First-principles data

Calculations on the (001) facet of HfNbN$_{2}$ (hafnium niobium nitride) in #59 (10.5 Å slab) with optB88-vdW yield a theoretical energy band gap of 0.00 eV.
With HSE06@PBE, we obtain for a 2D slab of ordered SnS$_{1.5}$Se$_{0.5}$ in #8 (2-layer) a theoretical energy band gap of 1.69 eV.